Calculated properties

cubic NaZnF3 by PBEsol (remark: doubtful) -> reciprocal of the direction-averaged inverse hole effective mass 1.202 m₀
ordered In0.5Ga0.5Se (P-3m1, No. 164), 2D slab, 2 monolayers by PBE+D3(BJ) -> reciprocal of the direction-averaged inverse hole effective mass 2.332 m₀
ZrAsPS6 (Pm, No. 6) by PBEsol (remark: doubtful) -> reciprocal of the direction-averaged inverse hole effective mass 0.882 m₀
SnPS3 (R-3, No. 148), 2D slab, layer count 1 by LDA -> reciprocal of the direction-averaged inverse hole effective mass 8.798 m₀
2H-MoTe2, 2D slab, 2 monolayers by PBEsol (remark: doubtful) -> reciprocal of the direction-averaged inverse hole effective mass 8.450 m₀
TaNbMo2O11 (R3m, No. 160) by PBE+D3(BJ) (remark: doubtful) -> reciprocal of the direction-averaged inverse hole effective mass 2.335 m₀
GaAl4Sb5 (Imm2) by r2SCAN -> reciprocal of the direction-averaged inverse hole effective mass 0.173 m₀
ordered Mg0.25Zn0.75O (Pm, No. 6) by r2SCAN -> reciprocal of the direction-averaged inverse hole effective mass 0.780 m₀
PbSnCl4 (Pmn21, No. 31) by PBE (remark: doubtful) -> reciprocal of the direction-averaged inverse hole effective mass 2.892 m₀
ordered Na2Se0.5S2.5 (Cm, No. 8) by r2SCAN (remark: doubtful) -> reciprocal of the direction-averaged inverse hole effective mass 1.707 m₀
ordered Sn0.0625Ge0.0625Si0.875 (Cm, No. 8) by PBE (remark: doubtful: the gap is so narrow that the bands may be inverted) -> reciprocal of the direction-averaged inverse hole effective mass 0.228 m₀
ordered MgZnSi0.5Ge0.5O4 (Cm, No. 8) by r2SCAN (remark: doubtful) -> reciprocal of the direction-averaged inverse hole effective mass 1.584 m₀
Na4SeSO8 (F222, No. 22) by PBE (remark: doubtful) -> reciprocal of the direction-averaged inverse hole effective mass 6.140 m₀
Ga5AlN6 (Cm, No. 8) by PBEsol -> reciprocal of the direction-averaged inverse hole effective mass 0.469 m₀
Cu3TaSeS3 (R3m, No. 160) by PBE -> reciprocal of the direction-averaged inverse hole effective mass 0.783 m₀, energy relative to the composition-weighted average of Cu3TaS4 and Cu3TaSe4 in their P-43m forms -2.489 meV atom⁻¹
MgZn2S2Se (P3m1) by PBE -> reciprocal of the direction-averaged inverse hole effective mass 0.491 m₀, Voigt–Reuss–Hill shear modulus 25.05 GPa, VRH Young's modulus 65.92 GPa, c11 98.72 GPa, c12 41.05 GPa
SrBiSbO6 (P312, No. 149) by WC (remark: doubtful) -> reciprocal of the direction-averaged inverse hole effective mass 3.556 m₀
Na2MgSeS (I212121, No. 24) by LAK (remark: doubtful: the cell isn't fully relaxed) -> reciprocal of the direction-averaged inverse hole effective mass 4.133 m₀, energy relative to the composition-weighted average of Na2MgSe2 and Na2MgS2 in their P-4m2 forms 2.230 meV atom⁻¹
Ga2AlSbAs2 (C2, No. 5) by PBEsol -> reciprocal of the direction-averaged inverse hole effective mass 0.095 m₀
Sn3Si3N8 (Pm) by r2SCAN (remark: doubtful) -> reciprocal of the direction-averaged inverse hole effective mass 2.190 m₀
GeHfSiO6 (P1) by PBEsol (remark: doubtful) -> reciprocal of the direction-averaged inverse hole effective mass 4.517 m₀
Al8As3PSb4 (R3m) by rSCAN -> reciprocal of the direction-averaged inverse hole effective mass 0.227 m₀
alpha-PtO2 (P-3m1, No. 164) by LDA -> reciprocal of the direction-averaged inverse hole effective mass 2.481 m₀
YScInN3 (C2/m, No. 12) by PBEsol (remark: doubtful) -> reciprocal of the direction-averaged inverse hole effective mass 0.480 m₀